diarsenic pentasulfide [C2/c, #15] | AK13 | orientationally averaged electronic relative permittivity ε_r,∞: 5.635 | direction-averaged n(0): 2.374 [measured: As2S5 (amorphous): refractive index 2.2 (at 633 nm)]